Within r²SCAN+rVV10, a shorted metal/ferroelectric/metal capacitor with P4mm PbTiO₃ (001) on SrO-ended SrRuO₃(001) (bottom) and under SrO-ended SrVO₃(001) (top) (17 cation planes thick, ending in TiO2, cubic perovskite SrRuO3 and cubic perovskite SrVO3 strained to fit the film, abrupt single-domain model, polarized away from the top interface, planes counted from the interface that the polarization points away from) (remark: not checked against measurements) is found to have an out-of-plane polar cation-anion offset in cation plane 1 of 0.27 Å, an out-of-plane polar cation-anion offset in cation plane 2 of 0.26 Å, an out-of-plane polar cation-anion offset in cation plane 3 of 0.23 Å, an out-of-plane polar cation-anion offset in cation plane 4 of 0.27 Å, an out-of-plane polar cation-anion offset in cation plane 5 of 0.23 Å and an out-of-plane polar cation-anion offset in cation plane 6 of 0.27 Å.
a shorted capacitor of tetragonal (P4mm) BaTiO3 (001) between Pt(001) electrodes (17 cation planes thick, ending in BaO, fcc Pt strained to fit the film, abrupt single-domain model, with Pb in place of all the outermost cations at its top interface, polarized toward the top interface, planes counted from the interface that the polarization points away from) was studied in r²SCAN+rVV10 (remark: not checked against measurements), where its out-of-plane polar cation-anion offset in cation plane 1 equals 0.30 Å, its out-of-plane polar cation-anion offset in cation plane 2 equals 0.10 Å, its out-of-plane polar cation-anion offset in cation plane 3 equals 0.13 Å, its out-of-plane polar cation-anion offset in cation plane 4 equals 0.13 Å, its out-of-plane polar cation-anion offset in cation plane 5 equals 0.12 Å and its out-of-plane polar cation-anion offset in cation plane 6 equals 0.14 Å.
Within r²SCAN+rVV10, a shorted capacitor of wurtzite Al0.67Sc0.33N (0001) on Pt(111) and under Nb-ended NbN(111) (8 cation planes thick, ordered alloy with zigzag chains of the rarer cation, fcc Pt and rock-salt NbN strained to fit the film, abrupt single-domain model, polarized toward the top interface, planes counted from the interface that the polarization points away from) (remark: not checked against measurements; the top electrode is strained by up to 5.0%) is found to have an out-of-plane polar cation-anion offset in cation plane 1 of 0.38 Å, an out-of-plane polar cation-anion offset in cation plane 2 of 0.45 Å, an out-of-plane polar cation-anion offset in cation plane 3 of 0.45 Å, an out-of-plane polar cation-anion offset in cation plane 4 of 0.44 Å, an out-of-plane polar cation-anion offset in cation plane 5 of 0.44 Å and an out-of-plane polar cation-anion offset in cation plane 6 of 0.45 Å.
Within r²SCAN+rVV10, a wurtzite Al₀.₆₇Sc₀.₃₃N(0001) film sandwiched between two Pt(111) electrodes under short-circuit boundary conditions (8 cation planes thick, ordered alloy with zigzag chains of the rarer cation, fcc Pt strained to fit the film, abrupt single-domain model, polarized from bottom to top, with one N moved from the film's outermost layer into the electrode at the top interface, one per 55 Å², neutral cell, planes counted from the interface that the polarization points away from) (remark: not checked against measurements) is found to have an out-of-plane polar cation-anion offset in cation plane 1 of 0.41 Å, an out-of-plane polar cation-anion offset in cation plane 2 of 0.48 Å, an out-of-plane polar cation-anion offset in cation plane 3 of 0.48 Å, an out-of-plane polar cation-anion offset in cation plane 4 of 0.48 Å, an out-of-plane polar cation-anion offset in cation plane 5 of 0.48 Å and an out-of-plane polar cation-anion offset in cation plane 6 of 0.48 Å.